Computed values

crystal  space group  system  theory  remark  result
ZnO(0001) (wurtzite, hydroxylated, 5.6 bridging OH/nm²)  -  surface O atom (bonded to H and Zn; accepting an H bond from O; 0.7 Å above the adsorbate-free surface's top heavy atom) beside intact adsorbed H2S, coverage 0.92 per nm²  r²SCAN on r²SCAN+rVV10 geometries  the slab has an unscreened polarization field; at best metastable, as a reacted form is lower; a bond of the surface opens  Bader effective charge of oxygen in the ground state -1.26 e; Bader charge on core-ionised O, counting the hole's positive charge -0.80 e
A-type La₂O₃  -  Zr incorporated on the La sublattice adjacent to an interstitial H atom, charge -2, atom: O with 1 Zr at 2.13 Å and 4 La at 2.73 to 2.75 Å, 2.1 Å from the defect  DFT (r2SCAN)  -  ground-state partial charge on oxygen from Bader analysis -1.43 e; defect-induced change in the Bader charge on oxygen 0.01 e
α-cristobalite SiO₂(101) with 4.9 Si-H sites per nm²  -  O atom (in HO2; bonded to O, and to Si of the surface) of reacted O3 (split into OH (with H from the slab, on Si) and HO2 (with H from the slab, on Si)), coverage 0.61 per nm²  r²SCAN on r²SCAN+rVV10 geometries  other products may be lower  Bader effective charge of oxygen in the ground state -0.82 e
HfZrO₄  Pc  Ag incorporated on the Hf sublattice, polar orthorhombic phase, Hf and Zr in alternate (001) planes, charge -1, atom: O with 1 Ag at 2.02 Å, 1 Hf at 2.14 Å and 1 Zr at 2.17 Å, 2.0 Å from the defect  DFT (r2SCAN)  -  ground-state partial charge on oxygen from Bader analysis -1.13 e; defect-induced change in the Bader charge on oxygen 0.19 e
amorphous InGaZnO4 with 6.9 OH per nm²  -  surface O atom (bonded to H and Ga, and to Hf of the adsorbate; 0.9 Å below the adsorbate-free surface's top heavy atom) beside intact adsorbed Hf(NEtMe)4, coverage 0.43 per nm²  r²SCAN on r²SCAN+rVV10 geometries  one small patch, and a learned potential made the glass; the surface is metastable, as it has a lower form; at best metastable, as a reacted form is lower  Bader effective charge of oxygen in the ground state -1.35 e; Bader charge on core-ionised O, counting the hole's positive charge -0.84 e
monoclinic HfO2  P21/c  Ca on Hf's site next to interstitial H, charge -1, atom: O with 1 H at 0.99 Å, 2 Hf at 2.09 to 2.22 Å and 1 Ca at 2.30 Å, 1.0 Å from the defect  DFT (r2SCAN)  -  ground-state partial charge on oxygen from Bader analysis -1.36 e; defect-induced change in the Bader charge on oxygen -0.07 e
bixbyite Sc₂O₃  -  Zr incorporated on the Sc sublattice adjacent to a missing O atom, charge +1, on the Sc site with 6 O at 2.08 to 2.16 Å, atom: O with 1 Zr at 2.09 Å and 3 Sc at 2.12 to 2.18 Å, 2.1 Å from the defect  DFT (r2SCAN)  -  ground-state partial charge on oxygen from Bader analysis -1.37 e; defect-induced change in the Bader charge on oxygen 0.01 e
hydroxylated monoclinic ZrO2(-111), with 4.5 bridging OH per nm²  -  surface O atom (bonded to Zr, and to Zr of the adsorbate; accepting an H bond from O; 0.4 Å above the adsorbate-free surface's top heavy atom) beside the adsorbed product of the step O-Zr(C5H5)(NMe2)2* → O-ZrH(C5H5)(NMe2)* + MeN=CH2 (earlier: ZrCp(NMe2)3 binds at O-H and loses NMe2 as HNMe2), coverage 0.75 per nm²  r²SCAN on r²SCAN+rVV10 geometries  the product may have lower forms  Bader effective charge of oxygen in the ground state -1.23 e; Bader charge on core-ionised O, counting the hole's positive charge -0.76 e
clean (111) surface of copper  -  O atom (bonded to C; one of 2 alike) of intact adsorbed RuCpEt(CO)2, coverage 1.14 per nm²  r²SCAN on r²SCAN+rVV10 geometries  -  Bader effective charge of oxygen in the ground state -1.16 e; Bader charge on core-ionised O, counting the hole's positive charge -0.76 e; screening electrons gained by the adsorbate with the core hole (Bader count, which overstates charge transfer) 0.89
bixbyite In₂O₃  Ia3̄  N incorporated on the O sublattice adjacent to Ti incorporated on the In sublattice, charge +2, on the In site with 6 O at 2.13 to 2.23 Å, atom: O with 1 N at 1.51 Å, 1 Ti at 1.99 Å and 2 In at 2.46 to 2.48 Å, 1.5 Å from the defect  DFT (r2SCAN)  -  ground-state partial charge on oxygen from Bader analysis -0.89 e; defect-induced change in the Bader charge on oxygen 0.40 e
(110) surface of molybdenum with a 2×1 superstructure of oxygen in threefold hollows at half-monolayer coverage  -  surface O atom (bonded to 3 Mo, and to Hf of the adsorbate; 0.1 Å above the adsorbate-free surface's top heavy atom; one of 2 alike) beside intact adsorbed Hf(NEtMe)4, coverage 0.55 per nm²  r²SCAN on r²SCAN+rVV10 geometries  at best metastable, as a reacted form is lower  Bader effective charge of oxygen in the ground state -1.19 e; Bader charge on core-ionised O, counting the hole's positive charge -0.80 e
bare amorphous Al₂O₃ substrate  -  surface O atom (bonded to 3 Al, and to Ga of the adsorbate; 0.5 Å below the adsorbate-free surface's top heavy atom) beside reacted GaMe3 (split into C2H6Ga (on O) and CH3 (on Al)), coverage 0.90 per nm²  r²SCAN on r²SCAN+rVV10 geometries  one small patch, and a learned potential made the glass; other products may be lower  Bader effective charge of oxygen in the ground state -1.63 e; Bader charge on core-ionised O, counting the hole's positive charge -0.95 e